DFT results

## Al/Nb co-doped orthorhombic Pbcn HfO2 with 6.25% Al and 6.25% Nb on the cation sites, stress-free, Hf28Al2Nb2O64 SQS supercell, one configuration
r2SCAN meta-GGA results
remark: not checked against measurements
energy relative to the polar Pca21 phase: -11.8 meV per formula unit

## clean (111) surface of iridium, C atom (bonded to O and Mo, and to Ir of the surface; one of 3 alike) of intact adsorbed Mo(CO)6, at a coverage of 0.98/nm²
PBEsol ΔSCF on r2SCAN+rVV10 geometries results
remark: not checked against measurements; at best metastable, as a reacted form is lower
core-level C 1s binding-energy shift (relative to C bonded to O and Mo in gaseous hexacarbonylmolybdenum, after adding the adsorbate-free surface's work function): -1.78 eV

## α-quartz SiO2, Al dopant on a Si site (AlSi), charge 0, spin 1/2, about C1 symmetry, nucleus: O with 2 Si at 1.60 to 1.62 Å, 2.57 Å from the atom with the most spin
HSE06 hybrid DFT results
remark: HSE06, which gave the structure, may spread the hole too far
isotropic ¹⁷O hyperfine coupling a: -2.70 MHz
axial ¹⁷O hyperfine coupling b (A∥ = a + 2b): -13.0 MHz
quadrupole coupling eQVzz/h of ¹⁷O: -5.17 MHz
field-gradient asymmetry η: 0.59
net spin on the atom (in its Voronoi cell): 0.071 electrons
net s spin on the atom (in its PAW sphere): 0.001 electrons

## Co at the coincidence interface of Cu(111) with Ru(0001), one solute atom per 0.72 nm², matched at 13:12 surface cells, rotated by 16.1°, Ru strained by -2.7% and -2.7%
RPBE results
remark: the same calculation in r2SCAN missed its lab check; an idealized interface, with no sites tried inside the Ru; the conductor would break within itself first
Rice-Wang change in the work of separation per solute atom (negative if embrittling) (solute on the Cu fracture surface): 0.25 eV